DFT results

r2SCAN+rVV10 run on β-Si₃N₄(0001) surface with 6.0 NH₂ and 6.0 NH groups per nm², surface N atom (bonded to H and Si, and to Si of the adsorbate; donating an H bond to N; level with the adsorbate-free surface's top heavy atom) beside the adsorbed product of the step N-SiH2Cl* + H → N-SiHCl* + H2 (earlier: SiH2Cl2 binds at N-H and loses Cl as HCl), adsorbed at an areal density of 0.67/nm² (remark: the product may have lower forms) finished: internuclear distance of the nitrogen-hydrogen bond = 1.03 angstrom, internuclear distance of the nitrogen-silicon bond = 1.74 angstrom, substrate–adsorbate bond distance d(N–Si) = 1.69 angstrom, H···A contact length of the donated hydrogen bond (A = N) = 1.93 angstrom
r2SCAN+rVV10 run on α-cristobalite SiO₂(101) surface with 4.9 single silanol groups per nm², N atom (in C12H33N4Ti; bonded to H, 2 C and Ti) of reacted Ti(NEtMe)4 (turned into C12H33N4Ti (with H from the slab, on O)), adsorbed at an areal density of 0.61/nm² (remark: other products may be lower) finished: internuclear distance of the nitrogen-hydrogen bond = 1.02 angstrom, smallest bond length d(N–C) = 1.47 angstrom, longest N–C bond length = 1.49 angstrom, internuclear distance of the nitrogen-titanium bond = 2.28 angstrom, vertical distance above the highest heavy atom of the adsorbate-free surface = 1.6 angstrom